Formula & Case & Functional & Remark & Result \\
\hline
thermal ALD of NiAl on Al-terminated NiAl(100) from Ni(iPr-amd)2, then Al(CH3)2Cl, then H2 & doses: 10 Pa for 2 s then 100 Pa for 10 s then 100 Pa for 10 s, with 5 s purges, iPr-amd: N,N'-diisopropylacetamidinate & a mean-field microkinetic model on rev-vdW-DF2 (worse than guessing on published processes) & this model missed its lab check; the model has no sink for the precursor's carbon, so any that stays limits growth; no growth of NiAl, with solid C favoured; that may be false, as this functional puts deposition too far uphill; the co-reactant alone keeps depositing its own metal & net Al growth per cycle (300 °C) 0.00 atoms/nm²; net Ni growth per cycle (300 °C) 0.00 atoms/nm² \\
thermal ALD cycle Ru(CO)₅ → purge → Al(C₂H₅)₃ → purge for RuAl on the Al/Ru-terminated (110) surface of RuAl & doses: 10 Pa for 2 s then 100 Pa for 10 s, with 5 s purges & a mean-field microkinetic model on r²SCAN+rVV10//rev-vdW-DF2 (worse than guessing on published processes) & this model missed its lab check; growth from the precursor alone may be false; the model has no sink for the precursor's carbon, so any that stays limits growth; the slab's lower magnetic state isn't used; unlimited, CVD-like growth from an endless supply of gas, off the film's composition, with solid C favoured & net Al growth per cycle (200 °C) 8.8 atoms/nm²; net Ru growth per cycle (200 °C) 3.4 atoms/nm²; net Al growth per cycle (300 °C) 710 atoms/nm²; net Ru growth per cycle (300 °C) 360 atoms/nm²; net Al growth per cycle (400 °C) 38000 atoms/nm²; net Ru growth per cycle (400 °C) 22000 atoms/nm² \\